Calculated properties

With hybrid DFT (HSE06), we obtain for interstitial Si in La2SiO5 (P21/c) an E(−4/−2) - E_VBM of 5.76 eV and an E_CBM - E(−4/−2) of 0.48 eV. With r²SCAN with HSE06 band edges, we obtain for interstitial Zn in LiNbO3-type ZnTiO3 (remark: further charges may be stable) an E(+1/+2) - E_VBM of 3.76 eV and an E_CBM - E(+1/+2) of 0.81 eV. With r²SCAN with HSE06 band edges, we obtain for a Ca antisite on the La site in Ca2LaNbO6 (Pc, #7) an E(−1/0) - E_VBM of 1.02 eV and an E_CBM - E(−1/0) of 4.08 eV. Calculations on interstitial Ba in BaMg2Sb2 (P-3m1, #164) with r²SCAN+rVV10 with HSE06 band edges (remark: further charges may be stable) yield an E(+1/+2) - E_VBM of 1.27 eV, an E_CBM - E(+1/+2) of 0.09 eV, an E(0/+1) - E_VBM of 1.34 eV and an E_CBM - E(0/+1) of 0.02 eV. With hybrid DFT (HSE06), we obtain for a substitutional Li impurity at the Cd site in CdSnF6 (R-3, #148) (remark: further charges may be stable) an E(−1/0) - E_VBM of 0.76 eV and an E_CBM - E(−1/0) of 5.49 eV. Calculations on interstitial H in Sb2AsS2 (C2/m) with hybrid DFT (HSE06) yield an E(0/+1) - E_VBM of 0.64 eV and an E_CBM - E(0/+1) of 0.00 eV. Calculations on interstitial B in B (Pnnm) with DD-RSH-CAM (remark: further charges may be stable) yield an E(+1/+3) - E_VBM of 0.34 eV, an E_CBM - E(+1/+3) of 1.77 eV, an E(0/+1) - E_VBM of 2.07 eV and an E_CBM - E(0/+1) of 0.04 eV. Calculations on Sb on Te's site in Cu2ZrTe3 (C2/m) (site 4i at 0.25 0 0.22) with r²SCAN+rVV10 with HSE06 band edges yield an E(−1/0) - E_VBM of 0.02 eV and an E_CBM - E(−1/0) of 0.28 eV. Calculations on a substitutional Co impurity at the Ge site in CdGeAsP (I212121, #24) with r²SCAN with HSE06 band edges yield an E(0/+1) - E_VBM of 0.25 eV, an E_CBM - E(0/+1) of 0.80 eV, an E(−1/0) - E_VBM of 0.66 eV, an E_CBM - E(−1/0) of 0.39 eV, an E(−2/−1) - E_VBM of 0.71 eV and an E_CBM - E(−2/−1) of 0.34 eV. Calculations on an O vacancy defect complexed with a substitutional Ga impurity at the Al site in α-Al2O3 (R-3c, #167) with DFT (r2SCAN) yield an E(0/+2) - E_VBM of 2.39 eV, an E(−1/0) - E_VBM of 6.34 eV and an E(−2/−1) - E_VBM of 6.63 eV. Calculations on a substitutional Co impurity at the Cu site in CuAsO4 (C2/m, #12) with r²SCAN+rVV10 with HSE06 band edges (remark: further charges may be stable) yield an E(0/+1) - E_VBM of 0.89 eV and an E_CBM - E(0/+1) of 1.26 eV. With r²SCAN with HSE06 band edges, we obtain for P vacancy in Cu4SiP8 (I41/a) (site 16f at 0.15 0.48 0.1) (remark: further charges may be stable) an E(−1/0) - E_VBM of 0.30 eV, an E_CBM - E(−1/0) of 1.62 eV, an E(−2/−1) - E_VBM of 1.35 eV, an E_CBM - E(−2/−1) of 0.57 eV, an E(−3/−2) - E_VBM of 1.70 eV and an E_CBM - E(−3/−2) of 0.22 eV.